Computed values

Within r2SCAN ΔSCF, an In atom (with a share of the trapped electrons; neighbours O at 2.11, 2.12, 2.17 and 2.20 Å; nearest metal Zn at 2.60 Å; 2.17 Å from the defect) at an O vacancy with one H 3.7 Å away (charge -1; as H on metal; the missing O was bonded to 1 In, 1 Ga and 2 Zn; the metals nearest to the vacant site are Zn at 1.6 Å, In at 2.0 Å, In at 2.2 Å, Zn at 2.3 Å and Ga at 3.0 Å) in a-InGaZnO (In:Ga:Zn = 4:2:3) (remark: not checked against measurements; a learned potential made the glass; it may ionize in a larger cell; metals trap two of the electrons, and in HSE06 such forms are almost never as stable as charge +1; without the cell's charged background, about 0.2 eV higher per unit of positive charge) is found to have a ΔBE(In 3d) relative to the In mean in the defect-free film of -0.07 eV.
An In atom (neighbours O at 2.09, 2.10, 2.28 and 2.29 Å; H at 1.91 Å; nearest metal Ga at 3.19 Å; 1.91 Å from the defect) at an O vacancy holding one H (charge +1; as H on metal; the missing O was bonded to 4 In; nearest metals In at 2.1 Å, In at 2.2 Å, In at 2.6 Å, In at 2.6 Å and In at 3.7 Å) in a-InGaZnO (In:Ga:Zn = 3:1:1) was studied in HSE06 ΔSCF on r2SCAN geometries (remark: not checked against measurements; a learned potential made the glass; without the cell's charged background, about 0.2 eV higher per unit of positive charge), where its ΔBE(In 3d) relative to the In mean in the defect-free film equals 0.56 eV.